{"formula": "hcp Ru asymmetric 70° GB (10 -6 -4 1)/(8 -6 -2 -9) with interstitial N", "case": "site ranked 92 of 130 from the most stable by a learned potential, 0.99 solute atoms per nm²", "xc": "RPBE", "remark": "not checked against measurements", "segregation energy from its most stable site in bulk Ru (negative if bound) [eV]": -0.45}
{"formula": "OH/H-terminated Si(100)-(2×1) (one of each per dimer, all OH on the same side of the dimer row)", "case": "C atom (in C4F5; bonded to 2 C and F) of reacted hexafluorobutadiene (split into C4F5 (on Si) and F (on Si)), coverage 0.85 per nm²", "xc": "r²SCAN ΔSCF on r²SCAN+rVV10 geometries", "remark": "its lab check passed, but had no case like this; other products may be lower", "core-level C 1s binding energy (from the vacuum level of the adsorbate-free surface, calibrated to one measured line) [eV]": 292.15}
{"formula": "dissociation of adsorbed TaF5 into TaF4* and F* on Al-terminated Al3Ta(110)", "xc": "r²SCAN+rVV10//rev-vdW-DF2", "remark": "the same calculation in rev-vdW-DF2 missed its lab check", "activation barrier from the adsorbed reactant [eV]": 0.14, "energy of the transition state relative to the gas-phase reactant [eV]": -2.43}
{"formula": "low-density a-InGaZnO4 (ρ = 4.75 g/cm³)", "case": "O atom (bonded to 1 In and 2 Zn; 3.98 Å from the defect) at interstitial H (charge +1; as a hydroxyl; nearest metals Zn at 2.6 Å, Zn at 2.6 Å and In at 3.1 Å)", "xc": "LAK on r²SCAN geometries", "remark": "such values missed their lab check; a learned potential made the glass", "quadrupole coupling C_Q of ¹⁷O [MHz]": 4.70}
{"formula": "the gas-phase dissociation FeCl2(CO)4⁻ → FeCl2(CO)3⁻ + CO", "xc": "ωB97M-V//ωB97X-D3(BJ)", "remark": "not checked against measurements; far from the other functionals", "dissociation energy at 0 K [eV]": 0.10}
{"formula": "an isolated pair of neutral S and Rh atoms", "case": "lowest electronic state found, relative to the separate atoms", "xc": "scalar-relativistic PBE0", "remark": "not checked against measurements", "interaction energy (0.25 Å apart) [eV]": 7770.5, "interaction energy (0.3 Å apart) [eV]": 5139.2, "interaction energy (0.35 Å apart) [eV]": 3576.8, "interaction energy (0.4 Å apart) [eV]": 2505.1, "interaction energy (0.45 Å apart) [eV]": 1788.9, "interaction energy (0.5 Å apart) [eV]": 1312.0}
{"formula": "bare TiN(100)", "case": "reaction Si(nPr)Cl3 → SiC3H7Cl2* + Cl* (Si(nPr)Cl3 = trichloro(propyl)silane), 1.16 nm² cell", "xc": "RPBE//r²SCAN+rVV10", "remark": "r2SCAN+rVV10 missed its lab check on barriers; its electronic state is in doubt", "activation barrier (from the adsorbed state) [eV]": 0.83, "transition-state energy (relative to the separated reactants) [eV]": 0.94}
{"formula": "the gas-phase dissociation InCl(PH3)⁻ → In(PH3) + Cl⁻", "xc": "ωB97M-V//ωB97X-D3(BJ)", "remark": "not checked against measurements", "dissociation energy at 0 K [eV]": 1.33}
{"formula": "bare Mo(110) slab", "case": "surface Mo atom (bonded to H and 10 Mo, and to S of the adsorbate; 0.1 Å above the adsorbate-free surface's top heavy atom) beside reacted HexSH (split into C6H13S (on Mo) and H (on Mo)), coverage 0.89 per nm²", "xc": "r²SCAN on r²SCAN+rVV10 geometries", "remark": "other products may be lower", "Bader charge of Mo (ground state) [e]": 0.31, "Bader charge of Mo (with the core hole, counting its charge) [e]": -0.14}
{"formula": "amorphous mixed oxide of indium, gallium and zinc in the atomic proportions 10:1:1", "case": "O atom (bonded to 3 In; to 4 In without the defect; 2.29 Å from the defect) at interstitial H (charge +1; as a hydroxyl; nearest metals In at 2.5 Å, In at 2.6 Å, In at 2.7 Å, In at 2.9 Å and In at 3.1 Å)", "xc": "HSE06 on r²SCAN geometries", "remark": "such values missed their lab check; a learned potential made the glass; includes a lasting rearrangement of the glass", "quadrupole coupling C_Q of ¹⁷O [MHz]": -2.92}
{"formula": "beta-Ga2O3", "sg": "C2/m", "case": "Cr_Ga center, charge +2, spin 1/2, on the Ga site with 4 O at a mean 1.84 Å, about Cs symmetry, nucleus: O with 1 Cr at 1.69 Å and 1 Ga at 2.14 Å, 1.69 Å from the atom with the most spin", "xc": "DD-PBE0 on HSE06 geometries", "isotropic ¹⁷O hyperfine coupling a [MHz]": 1.75, "axial ¹⁷O hyperfine coupling b (A∥ = a + 2b) [MHz]": -8.87, "net spin on the atom (in its Voronoi cell) [electrons]": -0.015}
{"formula": "gas-phase reaction RuO4 + Si(OSiH3)3 → RuO3 + Si(O)(OSiH3)3", "case": "second reactant: a molecular model of an E′ centre, which is a threefold Si with an unpaired electron; surface modeled: silica", "xc": "PBE0-D3(BJ)//ωB97X-D3(BJ)", "remark": "not checked against measurements; the pair has a much lower bound form, so the molecule may stay on the site instead", "reaction enthalpy at 298 K [kJ/mol]": -112.5}
{"formula": "orthorhombic Ni2Si", "sg": "Pnma", "case": "F trapped at a vacancy of Si, F next to 10 Ni, including the vacancy's formation, F taken from HF with release of H2, removed Si referred to the pure element", "xc": "RPBE on rescaled r²SCAN geometries", "remark": "not checked against measurements", "solution energy (without zero-point energy) [eV]": 3.92, "solution energy (with zero-point energy from r2SCAN) [eV]": 3.84}
{"formula": "MgO", "case": "F_O-B_Mg complex, charge +1, Cs symmetry, local vibrational mode: the highest of 3, mainly a stretch of O-B", "xc": "PBEsol at r²SCAN's lattice", "remark": "its lab check passed, but had no case like this", "harmonic wavenumber [cm-1]": 816}
{"formula": "the reaction CH2CCH* → CHCCH* + H* on Si-terminated hexagonal MoSi2(10-11)", "xc": "optB88-vdW//rev-vdW-DF2", "remark": "not checked against measurements", "reaction energy (each species adsorbed separately) [eV]": 0.01}
{"formula": "gaseous TaF4(OSiMe3)⁺", "case": "doublet, rearranged, cation of: tetrafluoro(trimethylsiloxo)tantalum", "xc": "ωB97X-D3(BJ)", "Hirshfeld charge on the Ta atom [e]": 1.12, "least positive Hirshfeld charge on one F atom [e]": -0.15, "most positive Hirshfeld charge on one F atom [e]": -0.12, "Hirshfeld spin population on the Ta atom": 0.01, "Hirshfeld spin population on each F atom": 0.00}
{"formula": "the gas-phase dissociative ionization e⁻ + Zn(SMe)2 → Zn(SMe)⁺ + SMe + 2 e⁻", "xc": "CCSD(T)//ωB97X-D3(BJ)", "remark": "not checked against measurements", "thermochemical threshold energy at 0 K [eV]": 11.14}
{"formula": "gas-phase dissociative ionization e⁻ + ZnMe2(thf) → ZnMe2 + THF⁺ + 2 e⁻", "case": "thf: tetrahydrofuran", "xc": "B2GP-PLYP-D3(BJ)//ωB97X-D3(BJ)", "remark": "not checked against measurements", "thermochemical threshold energy at 0 K [eV]": 9.61}
{"formula": "polar orthorhombic (Pca21) ZrO2 with Y on 6.25% of the cation sites and Ta on 6.25% of the cation sites", "case": "(001) film at +2% biaxial strain, one quasi-random Zr28Y2Ta2O64 cell, uniform polarization reversal with oxygen crossing the cation planes, through Pbcm", "xc": "PBEsol", "remark": "the same calculation in r2SCAN+rVV10 missed its lab check; real films switch at far lower fields", "intrinsic coercive field from the path's steepest slope (forward) [MV/cm]": 14.2, "intrinsic coercive field from the path's steepest slope (backward) [MV/cm]": 14.4}
{"formula": "zinc-blende GaAs", "sg": "F-43m", "case": "interstitial Zn, charge +2, no free-carrier scattering, 1e20 defects/cm³", "xc": "r²SCAN + T-matrix and Boltzmann transport", "remark": "this method missed its lab check on dopants that give free carriers; the defect's scattering is probably a little low", "lattice thermal conductivity at 300 K (with only the defect's force-constant change, as if it had no mass) [W/(m K)]": 28.5}
{"formula": "gaseous ClF5", "case": "name: chlorine pentafluoride", "xc": "binary-encounter-Bethe (BEB) theory on Hartree-Fock orbitals with an ωB97M-V threshold", "remark": "not checked against measurements", "total electron-impact ionization cross section at 200 eV [Å²]": 6.78, "total electron-impact ionization cross section at 500 eV [Å²]": 4.62, "total electron-impact ionization cross section at 1000 eV [Å²]": 2.98}
{"formula": "3-layer stack of BN in Ab Ca Ab stacking", "case": "sites lettered from the bottom, anions in capitals, doped by two symmetric gates, carriers at 300 K, atoms held fixed, steps are vacuum above minus below, each extrapolated to the plane midway between the outermost atoms", "xc": "r²SCAN+rVV10", "remark": "this method missed its lab check", "electrostatic potential step with 3×10¹³ holes per cm² [mV]": 0.0, "electrostatic potential step with 1×10¹³ holes per cm² [mV]": 0.0, "electrostatic potential step with 0.3×10¹³ holes per cm² [mV]": 0.0, "electrostatic potential step with no carriers [mV]": 0.0}
{"formula": "monoclinic (P21/c) Hf0.5Zr0.5O2 with Lu on 6.25% of the cation sites and compensating vacancies on 1.56% of the O sites", "case": "stress-free, one quasi-random Hf15Zr15Lu2O63 cell", "xc": "r²SCAN+rVV10", "mean Born effective charge of Lu [e]": 3.78, "mean Born effective charge of Hf [e]": 5.14, "mean Born effective charge of Zr [e]": 5.23, "mean Born effective charge of O [e]": -2.59}
{"formula": "Y interstitial in a-Si3N4", "case": "charge +3, Fermi level at mid-gap, mean over cells' lowest sites", "xc": "r²SCAN+rVV10 on r²SCAN geometries", "remark": "not checked against measurements; a learned potential made the glass; the guest binds to a flaw of the glass in some cells; the glass settled further in some cells", "solution energy (against bulk Y) [eV]": -0.25, "solution energy (against a free Y atom) [eV]": -4.59}
{"formula": "amorphous mixed oxide of indium, gallium and zinc in the atomic proportions 1:1:2", "case": "Zn atom (bonded to 4 O; 2.96 Å from the defect) at an O vacancy holding one H (charge -1; as H on metal; the missing O was bonded to 2 In and 2 Zn; nearest metals In at 1.7 Å, Zn at 1.9 Å, Zn at 2.0 Å, Zn at 2.6 Å and Zn at 3.3 Å)", "xc": "HSE06 on r²SCAN geometries", "remark": "such values missed their lab check; a learned potential made the glass; it may ionize in a larger cell; metals trap two of the electrons, and in HSE06 such forms are almost never as stable as charge +1; includes a lasting rearrangement of the glass", "quadrupole coupling C_Q of ⁶⁷Zn [MHz]": 20.1}
{"formula": "M-phase (P21/c) HfO2 (001) film with 6 layers of metal ions and vacuum on both sides", "case": "with 2 H2O taken up on each face per 26 Å² cell", "xc": "PBEsol on r²SCAN+rVV10 geometries", "remark": "not checked against measurements; sensitive to the arrangement of H", "magnitude of the difference between its faces' vacuum levels [eV]": 0.01}
{"formula": "Al at the Cu(111)/Ti(0001) coincidence interface", "case": "one solute atom per 0.66 nm², matched at 4:3 surface cells, rotated by 30°, Ti strained by -0.6% and -0.6%", "xc": "RPBE", "remark": "the same calculation in r2SCAN missed its lab check; an idealized interface, with no sites tried inside the Ti; the conductor would break within itself first", "Rice-Wang change in the work of separation per solute atom (negative if embrittling) (solute on the Ti fracture surface) [eV]": 0.84}
{"formula": "cubic Ge", "sg": "Fd-3m", "case": "in tension along [100], other stresses relaxed", "xc": "r2SCAN", "true tensile stress (at 1% tensile strain) [GPa]": 1.01, "true tensile stress (at 2.5% tensile strain) [GPa]": 2.60, "true tensile stress (at 5% tensile strain) [GPa]": 5.25, "true tensile stress (at 7.5% tensile strain) [GPa]": 7.74, "true tensile stress (at 10% tensile strain) [GPa]": 10.1, "true tensile stress (at 12.5% tensile strain) [GPa]": 12.2}
{"formula": "In-Zn-O in the amorphous phase (In:Zn at. ratio 1:1)", "case": "In atom (bonded to 6 O; 3.66 Å from the defect) at an O vacancy (charge +2; the missing O was bonded to 4 In; nearest metals In at 2.3 Å, In at 2.3 Å, In at 2.3 Å, In at 2.5 Å and In at 3.3 Å)", "xc": "HSE06 on r²SCAN geometries", "remark": "such values missed their lab check, which had only other elements; a learned potential made the glass; the structure isn't a minimum in HSE06; includes a lasting rearrangement of the glass", "quadrupole coupling C_Q of ¹¹⁵In [MHz]": -153}
{"formula": "polar orthorhombic (Pca21) ZrO2 with Ge on 6.25% of the cation sites", "case": "(001) film at -1% biaxial strain, one quasi-random Zr30Ge2O64 cell, lowest unconstrained path found for polarization reversal in 32 formula units", "xc": "r²SCAN+rVV10", "volume per cation site (at the transition state) [Å³]": 33.44, "computed band gap (at the transition state) [eV]": 4.43}
{"formula": "interstitial hydrogen close to the interface of SiO2 with the (1-100) face of 4H-SiC", "case": "1.8 Å into the amorphous SiO2 from interface 1, bonded to 1 O at charge +1, bonded to 1 O at charge -1", "xc": "TASK", "remark": "one site in one model; the H stays a proton, with its electrons on the stack's own atoms; the same calculation in HSE06 missed its lab check", "transition level above valence band of 4H-SiC (+1/0) [eV]": 0.72, "transition level above valence band of 4H-SiC (0/-1) [eV]": 1.20}
{"formula": "bare Ir(111) slab", "case": "surface Ir atom (bonded to 9 Ir, and to N of the adsorbate; level with the adsorbate-free surface's top heavy atom) beside intact adsorbed pyrrole, coverage 0.98 per nm²", "xc": "r²SCAN on r²SCAN+rVV10 geometries", "Bader charge of Ir (ground state) [e]": 0.11, "Bader charge of Ir (with the core hole, counting its charge) [e]": -0.05}